r2SCAN meta-GGA gives a hydrogen interstitial next to oxygen-site fluorine in wurtzite BeO (P63mc) (charge state 0) (remark: such values missed their lab check, which had only other elements) a Be 1s binding-energy shift from the defect-free crystal in the initial-state approximation (average of 2 atoms 4.0 Å from the defect center) of -0.20 eV.